When a 2D slab of platinic oxide (two layers, turned 180°, O over O) is calculated with rSCAN, the electron affinity is 5.6 eV.
When hexagonal ordered Si0.5Sn0.5 (space group P-6m2) is calculated with DFT-PBEsol, the crystallographic density D_x is 4.541 g/cm³, the mean nearest-neighbor separation is 2.479 Å, the unit-cell edge length a is 4.220 Å, the c-axis lattice parameter is 6.963 Å and the Sn–neighbour distance averaged over the 4 closest atoms is 2.650 Å.
We ran PBE+D3(BJ) on a 2D slab of Ce2I2Te (two layers, parallel, I over Te) and found that its work function φ is 3.8 eV.
When SnGeSi6 (space group P3m1) (2 + 2 superlattice) is calculated with WC, the theoretical band gap is 0.0 eV.
When a 2D slab of carbon is calculated with DFT-HSE06 (remark: doubtful), the work function φ is 4.3 eV.
We ran DFT-HSE06 on a 2D slab of boron monophosphide (two layers, parallel, B over B) and found that its theoretical band gap is 0.8 eV.
When tetragonal ordered Zn0.5Cd0.5Te (space group P-4m2) is calculated with DFT-PBEsol, the average volume per atom is 31 Å3/atom.
When orthorhombic Al3As2P (space group Imm2) is calculated with DFT-r2SCAN, the E_form is -0.7 eV per atom.
When a sheet of BiSbTe3 is calculated with DFT (LDA), the electron affinity is 4.6 eV.
When trigonal ordered Hg0.5Zn0.5S0.5Te0.5 (space group P3m1) is calculated with SevenNet-0 (machine-learned potential), the G_VRH is 13.00 GPa, the Young's modulus (Voigt–Reuss–Hill average) is 35.49 GPa, the elastic stiffness coefficient c11 is 61.71 GPa, the elastic stiffness coefficient c12 is 37.06 GPa, the elastic stiffness coefficient c13 is 31.57 GPa and the elastic stiffness coefficient c33 is 70.37 GPa.
We ran DFT-PBE on trigonal Cd2MnNiO4 (space group P3m1) (1 + 1 superlattice) (remark: not the ground state; doubtful: it includes the strain energy of another functional's geometry) and found that its E_form is -0.9 eV per atom.
When monoclinic CuFe2Ni4Pt (space group P2/m) (1 + 1 superlattice) is calculated with DFT-PBE, the E_form is 0.0 eV per atom.
We ran DFT-HSE06 on a 2D slab of MoSSe (two layers, parallel, Se over S) (remark: doubtful) and found that its electron affinity is 4.9 eV.
When a 2D slab of Bi2MnTe4 is calculated with PBE+D3(BJ), the magnetization M is 0.7 μB/atom.
We ran DFT-PBEsol on MgCdHgTe3 (space group Imm2) and found that its electron band mass is 0.06 m_0.
When a 2D slab of BiSbSeTe2 is calculated with PBE+D3 (remark: doubtful: it includes the strain energy of another functional's geometry), the E_form is -0.1 eV per atom.